First-principles data

MgSb₄ (P2₁/c) was studied in PET-MAD-S 1.6 (machine-learned potential), where its K0 equals 33 GPa.

Within DFT (r2SCAN), Sc4PtNi2Al (R-3m) (-1.5% biaxial strain in the (0001) plane) is found to have a mean atomic volume of 16.9 Å^3/atom.

CuH₃NBr (P2₁) was studied in PBEsol+D3(BJ) (remark: doubtful: it includes the strain energy of another functional's geometry), where its enthalpy of formation equals -0.43 eV atom⁻¹. In experiments on CuH3NBr (phase not stated), the formation enthalpy is -52.3 kcal/mol (single crystal).

Within HSEsol, AgAlPbS₄ (C2) is found to have a calculated electronic band gap of 1.01 eV.

Mn3IrRhSe8 (Cm) (at 4 GPa) was studied in DFT-PBEsol (remark: not the ground state), where its mean atomic volume equals 17.4 Å^3/atom.

In4Al3Sb2As5 (R3m) was studied in vdW-DF-C09, where its calculated electronic band gap equals 0.00 eV.

Within WC, Cs₂NaMnH₆ (P3̄m1) (ferromagnetic alignment) is found to have a highest spin magnetic moment among all atomic sites of 2.055 Bohr magnetons.

Within EV93, lead zirconate (Amm2) (applied [100]–[010] shear of +4.5%) is found to have a conduction-band effective mass of 0.40 m0.